Calculated properties

## hydroxylated monoclinic HfO2(-111), with 2.3 terminal OH and 2.3 bridging OH per nm², surface O atom (bonded to 3 Hf, and to Mo of the adsorbate; 1.1 Å below the adsorbate-free surface's top heavy atom) beside intact adsorbed MoF6, coverage 0.76 per nm²
r2SCAN+rVV10 results
remark: partly dissociated, with a bond stretched by over 18%
minimum bond distance r_min(O–Hf): 2.26 Å
longest O–Hf bond length: 2.40 Å
O(surface)-Mo(adsorbate) bond distance: 1.95 Å